r²SCAN+rVV10 run on Y-doped polar orthorhombic Hf0.5Zr0.5O2 (Pca2₁) with Y on 12.5% of cation sites and charge-compensating vacancies on 3.12% of O sites, in-plane lattice fixed to the polar phase's (001) plane at 0% biaxial strain, most stable orientation of this phase, one Hf14Zr14Y4O62 special quasirandom structure finished: Q_Bader(Y), mean = 2.25 e, Q_Bader(Hf), mean = 2.72 e, Q_Bader(Zr), mean = 2.68 e, Q_Bader(O), mean = -1.36 e
r²SCAN+rVV10 run on Y-doped polar orthorhombic ZrO2 (Pca2₁) with Y on 12.5% of cation sites and charge-compensating vacancies on 3.12% of O sites, (001) thin film under -2% biaxial strain, one quasirandom Zr28Y4O62 supercell (remark: a more distorted form of the stress-free polar phase is lower) finished: Q_Bader(Y), mean = 2.25 e, Q_Bader(Zr), mean = 2.67 e, Q_Bader(O), mean = -1.35 e